Relaxed structures from a DFT study of Zn on Ga's site next to a vacancy of N in GaN (P63mc)

They can include metastable forms and reference structures, such as a clean host or a free molecule. Learned potentials proposed many of the starting structures, and made any amorphous part.

A periodic cell (Ga77N77Zn, charge +2), relaxed in HSE06:
155
Lattice="11.1469 -2.7582 5.178 -1.5924 -8.2745 10.356 6.3697 -5.5163 -10.356" pbc="T T T"
N 7.967 -6.433 -8.388
Ga 6.366 -7.358 -7.779
N 6.362 -7.359 -5.823
N 9.567 -7.365 -5.821
N 12.74 -7.352 -5.801
N 4.761 -4.599 -5.826
Ga 6.374 -9.193 -5.183
Ga 7.965 -6.483 -5.244
Ga 4.772 -6.436 -5.188
Ga 11.152 -6.439 -5.183
N 6.369 -9.195 -3.226
N 9.551 -9.193 -3.221
N 12.74 -9.193 -3.231
N 15.923 -9.195 -3.226
N 7.959 -6.453 -3.232
N 4.776 -6.439 -3.238
N 11.141 -6.432 -3.222
N 3.178 -3.673 -3.236
N 6.339 -3.658 -3.242
Ga 7.948 -4.587 -3.087
Ga 4.771 -10.111 -2.595
Ga 7.96 -10.116 -2.592
Ga 11.154 -10.116 -2.602
Ga 14.329 -10.112 -2.592
Ga 6.347 -7.362 -2.611
Ga 9.566 -7.363 -2.609
Ga 12.741 -7.36 -2.595
Ga 15.915 -7.359 -2.602
Ga 4.753 -4.609 -2.59
N 6.349 -7.362 -0.65
N 4.721 -4.643 -0.673
N 6.368 -12.871 -0.631
N 4.761 -10.129 -0.642
N 7.959 -10.106 -0.633
N 11.162 -10.116 -0.647
N 14.332 -10.105 -0.641
N 3.179 -7.367 -0.639
N 9.561 -7.351 -0.646
N 12.727 -7.35 -0.64
N 11.15 -4.603 -0.645
N 3.188 -1.839 -0.634
Ga 4.775 -11.965 0.01
Ga 7.957 -11.954 0.006
Ga 11.156 -11.956 -0.006
Ga 14.33 -11.938 0
Ga 6.337 -9.248 -0.002
Ga 9.582 -9.25 -0.001
Ga 12.746 -9.192 -0.002
Ga 4.747 -6.428 0.011
Ga 11.159 -6.442 0.022
Ga 14.322 -6.437 -0.005
Ga 3.159 -3.689 -0.009
Ga 1.601 -0.917 0.011
Ga 7.949 -6.827 0.134
Zn 6.074 -3.507 0.111
N 9.563 -14.712 1.946
N 11.148 -11.949 1.946
N 3.182 -9.192 1.947
N 6.369 -9.186 1.944
N 9.558 -9.187 1.944
N 12.739 -9.193 1.949
N 1.59 -6.435 1.95
N 3.189 -3.684 1.947
N 4.779 -11.953 1.966
N 14.332 -11.951 1.951
N 7.96 -11.95 1.965
N 4.773 -6.437 1.956
N 7.964 -6.445 1.962
N 11.146 -6.434 1.959
N 6.377 -3.683 2.02
N 9.566 -3.675 1.966
Ga 6.37 -12.871 2.594
Ga 9.564 -12.876 2.575
Ga 12.738 -12.864 2.589
Ga 4.769 -10.107 2.578
Ga 7.964 -10.106 2.579
Ga 11.154 -10.117 2.589
Ga 14.328 -10.115 2.588
Ga 3.176 -7.355 2.587
Ga 6.332 -7.361 2.618
Ga 9.584 -7.366 2.622
Ga 12.747 -7.361 2.591
Ga 1.595 -4.597 2.587
Ga 4.776 -4.603 2.608
Ga 7.948 -4.588 2.592
Ga 11.177 -4.614 2.627
Ga 3.198 -1.847 2.574
Ga 6.375 -1.836 2.607
N 9.566 -12.876 4.534
N 12.737 -12.875 4.54
N 1.603 -10.118 4.531
N 4.778 -10.095 4.529
N 7.967 -10.096 4.532
N 11.144 -10.114 4.539
N 3.182 -7.351 4.539
N 6.369 -7.352 4.548
N 12.72 -7.36 4.537
N 1.592 -4.595 4.541
N 7.972 -4.603 4.534
N 14.329 -15.633 4.554
N 6.368 -12.867 4.593
N 9.552 -7.352 4.551
N 4.776 -4.603 4.556
N 11.153 -4.595 4.557
Ga 4.727 -11.922 5.118
Ga 8.005 -11.925 5.113
Ga 12.734 -14.708 5.184
Ga 11.156 -11.95 5.173
Ga 14.32 -11.955 5.175
Ga 3.187 -9.181 5.175
Ga 6.372 -9.188 5.175
Ga 9.564 -9.189 5.18
Ga 12.738 -9.197 5.175
Ga 1.599 -6.429 5.178
Ga 4.771 -6.437 5.187
Ga 7.96 -6.433 5.185
Ga 11.146 -6.437 5.188
Ga 3.188 -3.688 5.178
Ga 6.373 -3.68 5.171
Ga 9.553 -3.683 5.184
N 12.735 -14.709 7.132
N 11.144 -11.95 7.13
N 7.977 -11.939 7.124
N 3.179 -9.189 7.122
N 6.374 -9.191 7.121
N 9.555 -9.193 7.132
N 1.588 -6.434 7.13
N 4.775 -6.439 7.134
N 7.961 -6.434 7.13
N 11.149 -6.437 7.133
Ga 9.569 -12.877 7.747
Ga 7.96 -10.089 7.749
Ga 12.742 -12.872 7.756
Ga 1.599 -10.115 7.77
Ga 4.776 -10.083 7.768
Ga 11.15 -10.109 7.762
Ga 0.003 -7.353 7.773
Ga 3.181 -7.351 7.767
Ga 6.371 -7.349 7.768
Ga 9.554 -7.347 7.759
N 7.961 -10.093 9.71
N 11.144 -10.112 9.72
N 4.793 -10.04 9.685
N 3.178 -7.333 9.719
N 6.383 -7.346 9.718
N 9.555 -7.337 9.713
Ga 3.183 -9.167 10.346
Ga 11.21 -11.942 10.36
Ga 6.353 -9.173 10.369
Ga 9.589 -9.139 10.358
Ga 8.297 -11.747 10.494
N 11.144 -11.952 12.306
N 6.371 -9.191 12.315
N 9.552 -9.198 12.305
Ga 7.953 -10.077 12.978

A periodic cell (Ga77N77Zn), relaxed in HSE06:
155
Lattice="11.1469 -2.7582 5.178 -1.5924 -8.2745 10.356 6.3697 -5.5163 -10.356" pbc="T T T"
N 7.945 -6.414 -8.403
Ga 6.369 -7.357 -7.768
N 6.369 -7.357 -5.816
N 9.548 -7.353 -5.816
N 12.725 -7.353 -5.813
N 4.787 -4.592 -5.818
Ga 6.37 -9.197 -5.177
Ga 4.78 -6.439 -5.178
Ga 7.957 -6.439 -5.179
Ga 11.142 -6.435 -5.179
N 6.372 -9.193 -3.229
N 9.557 -9.192 -3.227
N 12.744 -9.191 -3.228
N 15.939 -9.171 -3.226
N 4.778 -6.436 -3.226
N 7.965 -6.433 -3.227
N 11.157 -6.435 -3.226
N 3.187 -3.68 -3.228
N 6.37 -3.678 -3.216
Ga 4.775 -10.108 -2.579
Ga 7.963 -10.114 -2.591
Ga 11.15 -10.111 -2.591
Ga 14.336 -10.104 -2.591
Ga 6.372 -7.357 -2.587
Ga 9.559 -7.354 -2.59
Ga 12.751 -7.356 -2.591
Ga 15.96 -7.336 -2.59
Ga 4.776 -4.599 -2.584
Ga 7.964 -4.598 -2.584
N 6.424 -12.903 -0.641
N 4.777 -10.051 -0.641
N 7.966 -10.112 -0.638
N 11.151 -10.111 -0.638
N 14.336 -10.11 -0.639
N 9.559 -7.354 -0.638
N 12.745 -7.353 -0.639
N 3.178 -7.346 -0.634
N 6.379 -7.347 -0.634
N 4.779 -4.6 -0.633
N 7.965 -4.595 -0.634
N 11.148 -4.596 -0.639
N 3.19 -1.85 -0.634
Zn 4.776 -11.953 -0.105
Ga 7.96 -11.957 -0.011
Ga 11.151 -11.951 -0.002
Ga 14.334 -11.951 -0.001
Ga 6.365 -9.196 -0.011
Ga 9.555 -9.195 -0.004
Ga 12.741 -9.193 -0.001
Ga 4.778 -6.441 -0.003
Ga 7.965 -6.434 0
Ga 11.149 -6.435 -0.002
Ga 14.332 -6.433 -0.001
Ga 3.185 -3.682 0
Ga 6.37 -3.678 0.001
Ga 1.594 -0.916 -0.01
N 14.326 -11.95 1.949
N 9.547 -14.709 1.951
N 7.931 -11.951 1.952
N 11.134 -11.952 1.953
N 3.195 -9.219 1.952
N 6.357 -9.221 1.952
N 9.55 -9.197 1.951
N 12.738 -9.194 1.951
N 1.595 -6.443 1.954
N 4.776 -6.441 1.952
N 7.956 -6.446 1.954
N 11.146 -6.438 1.951
N 3.18 -3.673 1.954
N 6.367 -3.679 1.955
N 9.551 -3.684 1.951
Ga 6.333 -12.853 2.587
Ga 9.541 -12.873 2.587
Ga 12.734 -12.872 2.587
Ga 4.776 -10.153 2.588
Ga 7.961 -10.114 2.588
Ga 11.145 -10.113 2.587
Ga 14.33 -10.115 2.591
Ga 3.19 -7.364 2.588
Ga 6.362 -7.366 2.588
Ga 9.554 -7.357 2.588
Ga 12.739 -7.356 2.588
Ga 1.592 -4.6 2.588
Ga 4.775 -4.598 2.588
Ga 7.96 -4.602 2.591
Ga 11.146 -4.597 2.589
Ga 3.179 -1.831 2.588
Ga 6.366 -1.837 2.59
N 14.275 -15.661 4.537
N 6.359 -12.866 4.537
N 9.547 -12.87 4.54
N 12.734 -12.87 4.541
N 1.592 -10.113 4.54
N 4.776 -10.126 4.538
N 7.961 -10.113 4.54
N 11.144 -10.113 4.541
N 3.186 -7.36 4.539
N 6.366 -7.363 4.541
N 9.554 -7.358 4.541
N 12.737 -7.355 4.542
N 1.593 -4.599 4.54
N 4.775 -4.599 4.541
N 7.956 -4.61 4.544
N 11.146 -4.6 4.542
Ga 12.74 -14.715 5.168
Ga 4.776 -11.953 5.196
Ga 11.146 -11.953 5.173
Ga 14.335 -11.953 5.167
Ga 7.961 -11.949 5.176
Ga 3.181 -9.195 5.178
Ga 6.371 -9.197 5.177
Ga 9.555 -9.194 5.177
Ga 12.736 -9.193 5.176
Ga 1.592 -6.438 5.177
Ga 4.776 -6.437 5.177
Ga 7.96 -6.441 5.176
Ga 11.145 -6.434 5.175
Ga 3.184 -3.678 5.176
Ga 6.37 -3.677 5.172
Ga 9.55 -3.674 5.168
N 12.768 -14.708 7.13
N 7.961 -11.952 7.128
N 11.149 -11.954 7.128
N 3.186 -9.195 7.13
N 6.369 -9.193 7.129
N 9.555 -9.194 7.13
N 1.596 -6.435 7.126
N 4.78 -6.435 7.129
N 7.967 -6.429 7.131
N 11.147 -6.435 7.13
Ga 9.555 -12.871 7.766
Ga 12.738 -12.872 7.766
Ga 1.591 -10.114 7.769
Ga 4.777 -10.111 7.772
Ga 7.963 -10.113 7.768
Ga 11.146 -10.114 7.768
Ga 0.005 -7.358 7.778
Ga 3.186 -7.353 7.768
Ga 6.372 -7.351 7.766
Ga 9.556 -7.356 7.768
N 4.778 -10.113 9.722
N 7.964 -10.112 9.72
N 11.146 -10.113 9.72
N 3.198 -7.354 9.721
N 6.374 -7.354 9.718
N 9.556 -7.356 9.72
Ga 7.963 -11.951 10.358
Ga 11.145 -11.951 10.357
Ga 3.183 -9.193 10.353
Ga 6.37 -9.193 10.356
Ga 9.554 -9.194 10.365
N 11.147 -11.957 12.306
N 6.363 -9.193 12.306
N 9.553 -9.195 12.317
Ga 7.954 -10.117 12.956

A periodic cell (Ga77N77Zn, charge +2), relaxed in DD-r2SCAN (18.4% exact exchange):
155
Lattice="11.0986 -2.7462 5.1569 -1.5855 -8.2385 10.3138 6.342 -5.4924 -10.3138" pbc="T T T"
N 7.932 -6.406 -8.353
Ga 6.338 -7.327 -7.746
N 6.334 -7.328 -5.798
N 9.525 -7.334 -5.796
N 12.685 -7.321 -5.777
N 4.74 -4.58 -5.801
Ga 6.346 -9.154 -5.16
Ga 7.93 -6.455 -5.22
Ga 4.751 -6.409 -5.166
Ga 11.104 -6.412 -5.16
N 6.341 -9.156 -3.212
N 9.51 -9.154 -3.207
N 12.685 -9.154 -3.217
N 15.854 -9.156 -3.212
N 4.755 -6.411 -3.224
N 7.924 -6.426 -3.217
N 11.093 -6.405 -3.209
N 3.164 -3.658 -3.222
N 6.311 -3.643 -3.227
Ga 7.913 -4.568 -3.066
Ga 4.749 -10.069 -2.583
Ga 7.926 -10.074 -2.58
Ga 11.105 -10.073 -2.59
Ga 14.267 -10.069 -2.58
Ga 6.319 -7.331 -2.599
Ga 9.525 -7.332 -2.597
Ga 12.686 -7.329 -2.584
Ga 15.846 -7.328 -2.589
Ga 4.732 -4.589 -2.578
N 4.701 -4.624 -0.669
N 6.34 -12.816 -0.628
N 4.741 -10.085 -0.638
N 7.924 -10.063 -0.629
N 11.113 -10.072 -0.644
N 14.27 -10.062 -0.638
N 3.165 -7.336 -0.636
N 6.322 -7.33 -0.646
N 9.519 -7.319 -0.642
N 12.671 -7.319 -0.637
N 11.101 -4.584 -0.641
N 3.174 -1.832 -0.631
Ga 4.754 -11.913 0.011
Ga 7.922 -11.903 0.007
Ga 11.107 -11.905 -0.005
Ga 14.267 -11.887 0.001
Ga 6.309 -9.208 0
Ga 9.54 -9.209 0
Ga 12.691 -9.153 0
Ga 4.726 -6.401 0.011
Ga 11.11 -6.415 0.023
Ga 14.26 -6.41 -0.003
Ga 3.147 -3.673 -0.007
Ga 1.594 -0.914 0.013
Ga 7.914 -6.792 0.132
Zn 6.052 -3.495 0.11
N 9.521 -14.649 1.939
N 11.1 -11.898 1.939
N 14.269 -11.9 1.944
N 3.168 -9.153 1.94
N 12.684 -9.154 1.942
N 6.342 -9.147 1.938
N 9.516 -9.148 1.937
N 1.583 -6.408 1.943
N 4.752 -6.41 1.948
N 3.175 -3.669 1.94
N 4.758 -11.901 1.959
N 7.925 -11.899 1.958
N 7.929 -6.417 1.955
N 11.097 -6.406 1.951
N 6.35 -3.668 2.012
N 9.523 -3.66 1.959
Ga 6.342 -12.816 2.585
Ga 9.522 -12.82 2.567
Ga 12.683 -12.809 2.579
Ga 4.749 -10.063 2.569
Ga 7.929 -10.063 2.571
Ga 11.105 -10.073 2.579
Ga 14.266 -10.072 2.579
Ga 3.162 -7.323 2.578
Ga 6.305 -7.329 2.608
Ga 9.542 -7.334 2.612
Ga 12.691 -7.33 2.581
Ga 1.588 -4.578 2.578
Ga 4.755 -4.584 2.598
Ga 7.914 -4.569 2.583
Ga 11.127 -4.595 2.617
Ga 3.184 -1.84 2.565
Ga 6.348 -1.829 2.597
N 14.267 -15.566 4.537
N 9.524 -12.82 4.517
N 12.681 -12.82 4.522
N 1.596 -10.074 4.514
N 4.757 -10.052 4.512
N 7.932 -10.053 4.515
N 11.096 -10.071 4.522
N 3.168 -7.32 4.521
N 6.341 -7.32 4.53
N 9.511 -7.321 4.533
N 12.666 -7.328 4.52
N 1.585 -4.576 4.524
N 4.755 -4.584 4.538
N 7.938 -4.584 4.517
N 11.104 -4.576 4.539
N 6.34 -12.812 4.575
Ga 4.707 -11.871 5.099
Ga 7.97 -11.875 5.095
Ga 12.678 -14.645 5.164
Ga 11.107 -11.899 5.153
Ga 14.257 -11.904 5.155
Ga 12.682 -9.158 5.155
Ga 3.173 -9.142 5.155
Ga 6.344 -9.148 5.155
Ga 9.522 -9.15 5.16
Ga 1.591 -6.402 5.158
Ga 4.75 -6.409 5.167
Ga 7.926 -6.406 5.166
Ga 11.098 -6.41 5.169
Ga 3.174 -3.673 5.158
Ga 6.345 -3.665 5.151
Ga 9.512 -3.667 5.165
N 12.679 -14.646 7.104
N 7.942 -11.888 7.097
N 11.096 -11.899 7.102
N 6.346 -9.152 7.093
N 9.513 -9.153 7.104
N 3.164 -9.15 7.094
N 1.58 -6.407 7.102
N 4.754 -6.412 7.106
N 7.927 -6.407 7.102
N 11.1 -6.41 7.105
Ga 9.527 -12.822 7.717
Ga 12.687 -12.817 7.726
Ga 1.592 -10.071 7.74
Ga 11.102 -10.066 7.731
Ga 4.755 -10.04 7.737
Ga 7.925 -10.046 7.719
Ga 0.002 -7.322 7.743
Ga 3.167 -7.32 7.736
Ga 6.343 -7.318 7.737
Ga 9.513 -7.316 7.729
N 4.772 -9.998 9.647
N 7.926 -10.051 9.671
N 11.095 -10.069 9.681
N 3.165 -7.303 9.68
N 6.355 -7.314 9.679
N 9.513 -7.306 9.675
Ga 11.16 -11.891 10.319
Ga 3.169 -9.129 10.305
Ga 6.325 -9.134 10.328
Ga 9.547 -9.101 10.317
Ga 8.255 -11.699 10.45
N 11.095 -11.901 12.257
N 6.343 -9.152 12.265
N 9.51 -9.159 12.256
Ga 7.918 -10.035 12.927

A periodic cell (Ga77N77Zn), relaxed in DD-r2SCAN (18.4% exact exchange):
155
Lattice="11.0986 -2.7462 5.1569 -1.5855 -8.2385 10.3138 6.342 -5.4924 -10.3138" pbc="T T T"
N 7.909 -6.384 -8.369
Ga 6.341 -7.325 -7.736
N 6.34 -7.324 -5.792
N 9.505 -7.32 -5.792
N 12.669 -7.321 -5.789
N 4.766 -4.572 -5.795
Ga 6.342 -9.157 -5.156
Ga 4.758 -6.41 -5.157
Ga 7.922 -6.41 -5.158
Ga 11.092 -6.407 -5.158
N 6.343 -9.152 -3.215
N 9.515 -9.152 -3.214
N 12.688 -9.151 -3.215
N 15.87 -9.129 -3.212
N 4.757 -6.407 -3.213
N 7.93 -6.405 -3.215
N 11.108 -6.407 -3.212
N 3.172 -3.664 -3.215
N 6.342 -3.661 -3.202
Ga 4.754 -10.064 -2.567
Ga 7.927 -10.069 -2.58
Ga 11.101 -10.067 -2.58
Ga 14.274 -10.058 -2.58
Ga 6.344 -7.324 -2.576
Ga 9.517 -7.322 -2.579
Ga 12.696 -7.324 -2.58
Ga 15.894 -7.301 -2.581
Ga 4.754 -4.579 -2.572
Ga 7.929 -4.577 -2.573
N 6.395 -12.846 -0.638
N 7.931 -10.068 -0.635
N 11.102 -10.067 -0.635
N 14.273 -10.065 -0.637
N 4.755 -10.008 -0.639
N 3.163 -7.314 -0.632
N 6.35 -7.315 -0.632
N 9.516 -7.321 -0.635
N 12.689 -7.321 -0.636
N 4.757 -4.58 -0.63
N 7.929 -4.574 -0.631
N 11.098 -4.576 -0.636
N 3.175 -1.842 -0.632
Zn 4.754 -11.901 -0.103
Ga 7.924 -11.904 -0.01
Ga 11.102 -11.899 -0.001
Ga 14.271 -11.899 0
Ga 6.337 -9.156 -0.01
Ga 9.513 -9.154 -0.004
Ga 12.685 -9.153 -0.001
Ga 4.757 -6.412 -0.003
Ga 7.93 -6.406 0.001
Ga 11.1 -6.406 -0.002
Ga 14.269 -6.404 -0.001
Ga 3.17 -3.665 0
Ga 6.342 -3.661 0.002
Ga 1.586 -0.911 -0.009
N 9.504 -14.644 1.944
N 7.894 -11.898 1.945
N 11.085 -11.9 1.945
N 14.262 -11.898 1.941
N 3.181 -9.18 1.945
N 6.327 -9.182 1.945
N 9.508 -9.156 1.943
N 12.681 -9.154 1.943
N 1.588 -6.415 1.946
N 4.754 -6.412 1.944
N 7.92 -6.418 1.946
N 11.097 -6.41 1.943
N 3.165 -3.656 1.947
N 6.338 -3.662 1.947
N 9.509 -3.667 1.943
Ga 6.3 -12.794 2.576
Ga 9.498 -12.817 2.577
Ga 12.678 -12.815 2.577
Ga 4.754 -10.114 2.577
Ga 7.926 -10.069 2.577
Ga 11.096 -10.069 2.577
Ga 14.267 -10.07 2.581
Ga 3.176 -7.333 2.578
Ga 6.333 -7.334 2.578
Ga 9.511 -7.325 2.578
Ga 12.682 -7.323 2.578
Ga 1.585 -4.58 2.578
Ga 4.753 -4.577 2.578
Ga 7.924 -4.582 2.581
Ga 11.096 -4.577 2.579
Ga 3.164 -1.822 2.578
Ga 6.337 -1.829 2.58
N 14.213 -15.593 4.519
N 6.33 -12.81 4.518
N 9.505 -12.813 4.521
N 12.678 -12.814 4.522
N 1.584 -10.069 4.521
N 4.754 -10.082 4.519
N 7.926 -10.069 4.522
N 11.095 -10.069 4.522
N 3.171 -7.328 4.521
N 6.337 -7.331 4.522
N 9.511 -7.325 4.523
N 12.681 -7.322 4.523
N 1.585 -4.578 4.522
N 4.753 -4.578 4.522
N 7.92 -4.589 4.525
N 11.096 -4.579 4.523
Ga 12.684 -14.65 5.147
Ga 14.272 -11.901 5.147
Ga 9.508 -3.658 5.148
Ga 4.755 -11.901 5.178
Ga 7.925 -11.897 5.155
Ga 11.096 -11.9 5.153
Ga 3.166 -9.155 5.157
Ga 6.342 -9.157 5.156
Ga 9.512 -9.154 5.157
Ga 12.68 -9.152 5.156
Ga 1.585 -6.409 5.157
Ga 4.755 -6.409 5.156
Ga 7.924 -6.412 5.155
Ga 11.096 -6.406 5.154
Ga 3.169 -3.661 5.155
Ga 6.341 -3.661 5.152
N 12.713 -14.644 7.102
N 7.926 -11.9 7.099
N 11.099 -11.901 7.099
N 3.171 -9.155 7.1
N 6.341 -9.153 7.1
N 9.512 -9.154 7.101
N 1.588 -6.407 7.098
N 4.758 -6.406 7.1
N 7.932 -6.4 7.102
N 11.098 -6.407 7.101
Ga 9.513 -12.814 7.735
Ga 12.682 -12.815 7.735
Ga 1.583 -10.07 7.738
Ga 4.756 -10.066 7.741
Ga 7.927 -10.068 7.737
Ga 11.097 -10.07 7.737
Ga 0.003 -7.326 7.747
Ga 3.171 -7.321 7.737
Ga 6.344 -7.319 7.735
Ga 9.513 -7.323 7.737
N 4.757 -10.069 9.683
N 7.928 -10.068 9.68
N 11.097 -10.069 9.681
N 3.183 -7.321 9.682
N 6.346 -7.321 9.678
N 9.514 -7.324 9.681
Ga 7.928 -11.898 10.316
Ga 11.096 -11.899 10.315
Ga 3.168 -9.153 10.311
Ga 6.342 -9.152 10.315
Ga 9.512 -9.154 10.323
N 11.097 -11.904 12.256
N 6.335 -9.152 12.256
N 9.51 -9.155 12.267
Ga 7.919 -10.073 12.904

A periodic cell (Ga77N77Zn), relaxed in r2SCAN:
155
Lattice="11.1433 -2.7573 5.1844 -1.5919 -8.2718 10.3687 6.3676 -5.5145 -10.3687" pbc="T T T"
N 7.941 -6.41 -8.415
Ga 6.366 -7.354 -7.776
N 6.366 -7.354 -5.824
N 12.721 -7.35 -5.821
N 9.544 -7.349 -5.823
N 4.785 -4.59 -5.827
Ga 6.367 -9.194 -5.182
Ga 4.778 -6.436 -5.184
Ga 7.954 -6.435 -5.185
Ga 11.138 -6.433 -5.184
N 6.368 -9.19 -3.233
N 9.553 -9.189 -3.232
N 12.74 -9.188 -3.233
N 15.933 -9.166 -3.23
N 4.776 -6.433 -3.232
N 7.962 -6.431 -3.233
N 11.154 -6.433 -3.23
N 3.185 -3.679 -3.233
N 6.367 -3.676 -3.219
Ga 4.773 -10.106 -2.58
Ga 7.959 -10.11 -2.592
Ga 11.145 -10.107 -2.593
Ga 14.332 -10.098 -2.592
Ga 6.369 -7.354 -2.589
Ga 9.556 -7.351 -2.592
Ga 12.748 -7.354 -2.592
Ga 15.965 -7.326 -2.596
Ga 4.773 -4.597 -2.585
Ga 7.961 -4.596 -2.585
N 6.417 -12.896 -0.641
N 4.774 -10.052 -0.641
N 7.962 -10.108 -0.639
N 11.147 -10.107 -0.64
N 14.33 -10.106 -0.641
N 9.555 -7.351 -0.639
N 12.74 -7.351 -0.64
N 3.176 -7.344 -0.636
N 6.375 -7.345 -0.636
N 4.776 -4.598 -0.634
N 7.961 -4.593 -0.635
N 11.143 -4.594 -0.64
N 3.187 -1.849 -0.636
Zn 4.773 -11.949 -0.101
Ga 7.955 -11.952 -0.009
Ga 11.146 -11.947 -0.001
Ga 14.329 -11.947 0.001
Ga 6.362 -9.193 -0.009
Ga 9.551 -9.191 -0.003
Ga 12.736 -9.19 0.001
Ga 4.776 -6.438 -0.002
Ga 7.962 -6.432 0.002
Ga 11.145 -6.432 -0.001
Ga 14.327 -6.43 -0.001
Ga 3.183 -3.68 0.001
Ga 6.367 -3.676 0.003
Ga 9.552 -3.674 0.003
Ga 1.592 -0.915 -0.008
N 9.543 -14.703 1.953
N 7.926 -11.946 1.954
N 11.128 -11.948 1.954
N 14.32 -11.946 1.951
N 3.194 -9.217 1.954
N 6.353 -9.219 1.954
N 9.546 -9.193 1.952
N 12.732 -9.191 1.953
N 1.594 -6.442 1.955
N 4.773 -6.438 1.954
N 7.951 -6.445 1.956
N 11.141 -6.436 1.953
N 3.178 -3.67 1.956
N 6.364 -3.677 1.956
N 9.547 -3.682 1.953
Ga 9.535 -12.869 2.592
Ga 12.729 -12.867 2.592
Ga 6.319 -12.841 2.588
Ga 4.773 -10.163 2.588
Ga 7.958 -10.11 2.592
Ga 11.14 -10.11 2.592
Ga 14.325 -10.111 2.595
Ga 3.189 -7.363 2.593
Ga 6.357 -7.364 2.593
Ga 9.549 -7.354 2.592
Ga 12.734 -7.353 2.593
Ga 1.591 -4.599 2.593
Ga 4.772 -4.595 2.593
Ga 7.956 -4.6 2.596
Ga 11.141 -4.595 2.593
Ga 3.176 -1.828 2.593
Ga 6.363 -1.836 2.595
N 14.274 -15.654 4.544
N 6.355 -12.861 4.541
N 9.543 -12.865 4.545
N 12.729 -12.865 4.545
N 1.59 -10.109 4.544
N 4.773 -10.123 4.542
N 7.958 -10.109 4.544
N 11.14 -10.109 4.545
N 3.184 -7.357 4.544
N 6.363 -7.36 4.546
N 9.55 -7.355 4.546
N 12.732 -7.352 4.546
N 1.592 -4.597 4.545
N 4.773 -4.597 4.546
N 7.953 -4.607 4.549
N 11.141 -4.597 4.546
Ga 12.736 -14.709 5.176
Ga 4.774 -11.949 5.207
Ga 7.957 -11.945 5.182
Ga 11.141 -11.948 5.181
Ga 14.33 -11.95 5.176
Ga 3.179 -9.192 5.184
Ga 6.367 -9.194 5.183
Ga 9.551 -9.191 5.185
Ga 12.732 -9.189 5.184
Ga 1.591 -6.435 5.185
Ga 4.774 -6.434 5.185
Ga 7.957 -6.438 5.184
Ga 11.141 -6.432 5.183
Ga 3.182 -3.676 5.184
Ga 6.367 -3.676 5.18
Ga 9.547 -3.672 5.176
N 12.765 -14.703 7.138
N 7.958 -11.948 7.135
N 11.144 -11.949 7.136
N 3.184 -9.192 7.137
N 6.366 -9.19 7.136
N 9.551 -9.191 7.138
N 1.594 -6.433 7.135
N 4.777 -6.432 7.137
N 7.965 -6.425 7.139
N 11.143 -6.433 7.138
Ga 9.552 -12.866 7.777
Ga 12.733 -12.867 7.777
Ga 1.59 -10.11 7.78
Ga 4.775 -10.106 7.783
Ga 7.959 -10.109 7.779
Ga 11.142 -10.111 7.779
Ga 0.003 -7.355 7.789
Ga 3.184 -7.351 7.779
Ga 9.552 -7.352 7.779
Ga 6.37 -7.348 7.777
N 4.776 -10.109 9.733
N 7.96 -10.108 9.731
N 11.142 -10.109 9.731
N 3.195 -7.351 9.732
N 6.372 -7.351 9.729
N 9.552 -7.353 9.731
Ga 11.141 -11.947 10.371
Ga 3.181 -9.19 10.367
Ga 6.368 -9.189 10.371
Ga 9.55 -9.191 10.379
N 11.142 -11.952 12.32
N 6.361 -9.19 12.321
N 9.548 -9.192 12.331
Ga 7.952 -10.113 12.974
